{"compound": "magnesium hafnate", "space_group": "R3c, rhombohedral", "method": "r²SCAN, quasi-harmonic to first order", "average linear CTE at 300 K (r2SCAN) [ppm/K]": 7.4, "mean linear CTE (300–1000 K, r2SCAN) [ppm/K]": 8.9, "Grüneisen γ (300 K, r²SCAN)": 1.34, "r2SCAN thermal pressure coefficient at 300 K [MPa/K]": 3.70}
{"compound": "aluminum antimonate", "space_group": "P2/c, monoclinic", "method": "r²SCAN, quasi-harmonic to first order", "average linear CTE at 300 K (r2SCAN) [ppm/K]": 4.8, "mean linear CTE (300–1000 K, r2SCAN) [ppm/K]": 6.5, "Grüneisen γ (300 K, r²SCAN)": 1.11, "r2SCAN thermal pressure coefficient at 300 K [MPa/K]": 3.10}
{"compound": "RhTaO4", "space_group": "I4_1md, tetragonal", "method": "r²SCAN, quasi-harmonic to first order", "average linear CTE at 300 K (r2SCAN) [ppm/K]": 3.2, "mean linear CTE (300–1000 K, r2SCAN) [ppm/K]": 4.4, "Grüneisen γ (300 K, r²SCAN)": 0.87, "r2SCAN thermal pressure coefficient at 300 K [MPa/K]": 2.36}
{"compound": "Nd2Cd3Zn3Ge3", "space_group": "P-62m", "method": "r²SCAN, quasi-harmonic to first order", "average linear CTE at 300 K (r2SCAN) [ppm/K]": 16.6, "mean linear CTE (300–1000 K, r2SCAN) [ppm/K]": 17.0, "Grüneisen γ (300 K, r²SCAN)": 1.97, "r2SCAN thermal pressure coefficient at 300 K [MPa/K]": 3.85}
{"compound": "Sc3Au3Sb4", "space_group": "I-43d, cubic", "method": "r²SCAN, quasi-harmonic to first order", "average linear CTE at 300 K (r2SCAN) [ppm/K]": 14.9, "mean linear CTE (300–1000 K, r2SCAN) [ppm/K]": 15.2, "Grüneisen γ (300 K, r²SCAN)": 2.23, "r2SCAN thermal pressure coefficient at 300 K [MPa/K]": 3.98}
{"compound": "Tm2Zr5Nb", "space_group": "Amm2, orthorhombic", "method": "r²SCAN, quasi-harmonic to first order", "average linear CTE at 300 K (r2SCAN) [ppm/K]": 7.5, "mean linear CTE (300–1000 K, r2SCAN) [ppm/K]": 8.0, "Grüneisen γ (300 K, r²SCAN)": 1.08, "r2SCAN thermal pressure coefficient at 300 K [MPa/K]": 1.86}
{"compound": "SrBe4ZrO7", "space_group": "P6_3mc, hexagonal", "method": "r²SCAN, quasi-harmonic to first order", "average linear CTE at 300 K (r2SCAN) [ppm/K]": 6.0, "mean linear CTE (300–1000 K, r2SCAN) [ppm/K]": 8.3, "Grüneisen γ (300 K, r²SCAN)": 1.20, "r2SCAN thermal pressure coefficient at 300 K [MPa/K]": 3.36}
{"compound": "AlB2-type chromium diboride", "experiment": "linear thermal expansion coefficient 10.5 10⁻⁶/K (hexagonal)", "method": "r²SCAN, quasi-harmonic to first order", "average linear CTE at 300 K (r2SCAN) [ppm/K]": 6.7, "mean linear CTE (300–1000 K, r2SCAN) [ppm/K]": 8.9, "Grüneisen γ (300 K, r²SCAN)": 1.30, "r2SCAN thermal pressure coefficient at 300 K [MPa/K]": 4.33}
{"compound": "V3Cr3C", "space_group": "Fd-3m", "method": "r²SCAN, quasi-harmonic to first order", "average linear CTE at 300 K (r2SCAN) [ppm/K]": 5.7, "mean linear CTE (300–1000 K, r2SCAN) [ppm/K]": 6.6, "Grüneisen γ (300 K, r²SCAN)": 1.42, "r2SCAN thermal pressure coefficient at 300 K [MPa/K]": 4.34}
{"compound": "LiN", "space_group": "Pnma, orthorhombic", "method": "r²SCAN, quasi-harmonic to first order", "average linear CTE at 300 K (r2SCAN) [ppm/K]": 25.0, "Grüneisen γ (300 K, r²SCAN)": 1.37, "r2SCAN thermal pressure coefficient at 300 K [MPa/K]": 4.76}
{"compound": "Gd3ScO6", "space_group": "Cmc2_1, orthorhombic", "method": "r²SCAN, quasi-harmonic to first order", "average linear CTE at 300 K (r2SCAN) [ppm/K]": 8.8, "mean linear CTE (300–1000 K, r2SCAN) [ppm/K]": 9.9, "Grüneisen γ (300 K, r²SCAN)": 1.52, "r2SCAN thermal pressure coefficient at 300 K [MPa/K]": 3.65}
{"compound": "perovskite samarium scandate", "method": "r²SCAN, quasi-harmonic to first order", "average linear CTE at 300 K (r2SCAN) [ppm/K]": 7.6, "mean linear CTE (300–1000 K, r2SCAN) [ppm/K]": 8.9, "Grüneisen γ (300 K, r²SCAN)": 1.52, "r2SCAN thermal pressure coefficient at 300 K [MPa/K]": 3.95}